DFT results

Within r²SCAN, the (110) face of cubic BSb [F-43m] is found to have a surface formation energy of 1.31 J/m2.
Within r²SCAN, the (111) face of orthorhombic CuZrSi [Pnma] is found to have a surface formation energy of 2.13 J/m2.
Within r²SCAN, the (110) face of cubic FeMnVSi [F-43m] (spin-restricted) is found to have a surface formation energy of 3.22 J/m2.
The (110) face of tetragonal AlCdBS4 [I-4] was studied in r²SCAN+rVV10, where its surface formation energy equals 0.86 J/m2.
The (101) face of tetragonal InAgSiSe4 [I-4] was studied in r²SCAN (remark: may be polar), where its surface formation energy equals 0.43 J/m2.
Within r²SCAN, the (01-15) face of rhombohedral Ru4WSc2Lu [R-3m] is found to have a surface formation energy of 2.35 J/m2.
The (100) face of orthorhombic Mg2PI [Pna21] was studied in r²SCAN, where its surface formation energy equals 0.49 J/m2.
Within r²SCAN, the (02-21) face of rhombohedral Al13Li12O26 [R-3] is found to have a surface formation energy of 1.58 J/m2.
Within r²SCAN, the (11-1) face of monoclinic AlNdSrGeO6 [P21/m] is found to have a surface formation energy of 1.38 J/m2.
Within r²SCAN+U+rVV10, the (001) face of tetragonal Cu3RbO4 [P4/mmm] (remark: may be polar) is found to have a surface formation energy of 0.58 J/m2.
The (01-13) face of trigonal W2TeS3 [P3m1] was studied in r²SCAN (remark: may be polar), where its surface formation energy equals 0.87 J/m2.
Within r²SCAN, the (102) face of tetragonal VZn4Li3S8 [P-4] is found to have a surface formation energy of 0.43 J/m2.
The (102) face of tetragonal AlGaSb2 [I-42d] was studied in r²SCAN+rVV10, where its surface formation energy equals 0.73 J/m2.
The (103) face of orthorhombic PdBaLi [Pnma] was studied in r²SCAN, where its surface formation energy equals 0.51 J/m2.
Within r²SCAN, the (100) face of orthorhombic RuCoSiP [Pmn21] (spin-restricted) is found to have a surface formation energy of 2.12 J/m2.
The (001) face of orthorhombic RuBa2O3 [Immm] was studied in r²SCAN, where its surface formation energy equals 0.54 J/m2.